According to PBEsol, ZnBeO2 (#122) has an a of 4.257 Å and a c lattice constant of 7.946 Å.

At the r2SCAN+D3(BJ)-ATM level, nitrogen replacing oxygen (NO) (site 1 of 2) in magnesium antimonate (#136) (1/24 substitution) shows a net spin magnetisation per cell of 1 μB and a highest spin moment of any atom of 0.697 μB.

According to SevenNet-0 (machine-learned potential), a neutral palladium-on-silicon antisite (PdSi) (next to 2 Ni, 2 Pd and 5 Ru) in Ni3PdRu4Si4 (#6) (24-atom supercell, elemental reference states) has a ΔE_f of 2.26 eV.

At the r²SCAN level, Al12Sb3PAs8 (#8) shows a reciprocal of the direction-averaged inverse hole effective mass of 0.253 m₀.

At the PBEsol level, silicon replacing germanium (SiGe) in TaScGe2Te2 (#99) (1/8 substitution) shows a DOS near E_F (about ±0.4 eV) of 0.320 states/eV per atom.

At the LDA level, indium monotelluride (#225) shows a DOS near E_F (about ±0.4 eV) of 0.383 states/eV per atom.

According to LAK, a neutral vacancy on the sodium sublattice (VNa) (10-fold site) in Na5Ag3O4 (#139) (24-atom supercell) has a net spin magnetisation per cell of 0.980 μB and a highest spin moment of any atom of 0.241 μB.

At the PBEsol level, NbY3O7 (#63) (remark: doubtful: it includes the strain energy of another functional's geometry) shows an E_form of -3.42 eV/atom.